Computed values

Pb-site Al in PbS2 (lead disulfide) (Pa-3, #205) (1 of 16 replaced) was studied in DFT-HSE06 (remark: doubtful: it includes the strain energy of another functional's geometry), where its substitution energy equals 0.16 eV.
Within BEEF-vdW, the neutral N self-interstitial in Ti3HfCN3 (Pm-3m, #221) (32-atom simulation cell) is found to have a density of states within about 0.4 eV of the Fermi energy of 0.373 states/eV per atom.
A freestanding sheet of CaCdI4 (C2/m, #12) (2-layer stack) was studied in HSE06+D3, where its cleavage energy equals 0.13 J m⁻².
Within PET-OMAD-S (machine-learned potential), BaSrAgB2S6 (Cm, #8) is found to have a bulk modulus B0 of 41 GPa.
The (101) surface of LaTaO4 (I41/a) (9.7 Å film) was studied in vdW-DF-C09, where its ionization potential equals 5.20 eV.
Ta5Mo4Ni (P4/mmm, #123) was studied in EAM (force field), where its G_VRH equals 78.63 GPa, its Young's modulus E in the Hill approximation equals 208.8 GPa, its elastic stiffness constant C11 equals 283.9 GPa, its elastic stiffness constant C12 equals 162.5 GPa, its elastic stiffness constant C13 equals 159.8 GPa and its elastic stiffness constant C33 equals 284.4 GPa.
Within DFT-PBEsol, the (100) surface of BeZn2Te3 (Imm2) (8.4 Å film) is found to have a CBM depth below vacuum of 3.30 eV.
A (10-10)-oriented surface of HfN (hafnium mononitride) (P63/mmc, #194) (13.5-Å-thick slab) was studied in DFT-HSE06, where its theoretical Eg equals 0.00 eV. Measurements on bulk HfN (Fm-3m) find a band gap of 0 eV (a metal, no gap).
RuNi5 (010) (Pmmn, #59) (7.5-Å-thick slab) was studied in HISS, where its theoretical Eg equals 0.00 eV.
P substituting for B in Sc2TiRh5B2 (P4/mbm) (1 in 8) was studied in BLYP (remark: doubtful: it includes the strain energy of another functional's geometry), where its substitution energy equals 0.02 eV.
Within DFT (LDA), the (110) surface of CuBO2 (I-42d) (6.1 Å film) is found to have an ionization potential of 5.42 eV.
Within TM, a (110)-oriented surface of sellaite (magnesium difluoride) (13.1-Å-thick slab) is found to have a theoretical Eg of 5.94 eV. Experiment gives bulk MgF2 (P42/mnm) a band gap of 12.2 eV.
Within HSE06+D3, a freestanding sheet of Sb2S2Te (R-3m, #166) (3-layer stack) is found to have a cleavage energy of 0.23 J m⁻².
S-site Sb (site 3 of 3) in ZrPtS3Se (P3m1, #156) (1 of 12 replaced) was studied in vdW-DF3-opt2, where its substitution energy equals 2.74 eV.
Within DFT-HSE06, Ba2Au6ZnGa (10-10) (R-3m, #166) (7.9-Å-thick slab) is found to have a theoretical Eg of 0.00 eV.
Within BLYP+D3, BaSeP2O8 (C2/m) (remark: doubtful) is found to have a mh* (harmonic average over directions) of 2.815 m_0.
A neutral Nb vacancy in Ti2NbRh3 (P4/mmm) (24-atom cell) was studied in r2SCAN+SOC, where its density of states within about 0.4 eV of the Fermi energy equals 0.836 states/eV per atom.
AgP3O8 (110) (C2/m, #12) (12.3-Å-thick slab) was studied in HISS, where its ionization potential equals 8.15 eV.
Within HISS, ZnMoN2 (11-20) (P63/mmc, #194) (4.3-Å-thick slab) is found to have an ionization potential of 4.89 eV.
A (111) slab of Ir6Al2B (slab thickness of about 9 Å, surface indexed in the ordered cell) was studied in DFT-r2SCAN, where its workfunction equals 5.41 eV.
Ba3LaIn4 (P4/mmm) was studied in DFT-PBEsol, where its density of states within about 0.4 eV of the Fermi energy equals 0.790 states/eV per atom.
MgAuIn (F-43m, #216) was studied in DFT-HSE06, where its theoretical Eg equals 0.00 eV.
The (110) surface of PdNi2Al3 (P4/mmm) (4.1 Å film) was studied in DFT-r2SCAN, where its density of states within about 0.2 eV of the Fermi energy equals 0.545 states/eV per atom.
Within PBEsol+D3(BJ), As2S2O (C2) is found to have an average electron effective mass of 0.39 m_0.
Within r2SCAN+D3(BJ), Al2Te2S3 (C2/m, #12) is found to have a bulk modulus B0 of 22 GPa.
Within SOGGA, the neutral Ta self-interstitial in HfTa3C2 (P63/mmc, #194) (48-atom cell, μi = μi(pure element)) (remark: doubtful: it includes the strain energy of another functional's geometry) is found to have an energy of formation of 5.66 eV.
A neutral Ti-site vacancy (site 3 of 3) in Ti3V2CN4 (I4mm, #107) (50-atom cell, μi = μi(pure element)) was studied in DFT-HSE06 (remark: doubtful: it includes the strain energy of another functional's geometry), where its energy of formation equals 4.08 eV.
The (100) surface of BaMn2PAs (I4mm) (7.6 Å film) was studied in DFT-HSE06, where its density of states within about 0.2 eV of the Fermi energy equals 0.340 states/eV per atom, its spin polarization near the Fermi level equals 24.63 % and its maximum local spin moment equals 3.681 Bohr magnetons.
Co3CuAl2 (P4mm, #99) was studied in DFT-PBEsol, where its lowest zone-center optical phonon frequency (negative if imaginary) equals 140.2 cm⁻¹.
Within SevenNet-l3i5 (machine-learned potential), WNi6Cu5 (Cmmm) is found to have a bulk modulus B0 of 171 GPa.
Within BEEF-vdW, the (11-20) surface of LaGa2Ge2 (P-3m1) (8.8 Å film) (remark: doubtful: it includes the strain energy of another functional's geometry) is found to have a surface energy γ of 0.73 J m⁻².
Within DFT-HSE06, CuAgTlAlS4 (I-4, #82) is found to have a cell volume per atom of 21.8 Å³ per atom.